{"formula": "Al2As2Sr", "sg": "P6_3/mmc, #194", "xc": "DFT (r2SCAN)", "volume [Å³ per atom]": 24.8}
{"formula": "Ni3Si", "sg": "Pm-3m", "xc": "hybrid DFT (HSE06)", "volume [Å³ per atom]": 10.4}